Computed values

CsVAs₂O₇ (C2), +4.5% biaxial strain in the (010) plane; CAM-B3LYP; magnetization M 0.18 μ_B/atom
Cr₂Se₂ClI (Pmm2); LDA+U; magnetization M 1.01 μ_B/atom
ScIrCoGe (F-43m), at 15 GPa; LAK (remark: doubtful: a reported test of magnetic order or of stability may not show what is said of it); magnetization M 0.25 μ_B/atom
Fe₄CoPt₃ (P4/mmm), on the lattice of Fe4CoNi3; BEEF-vdW; magnetization M 1.36 μ_B/atom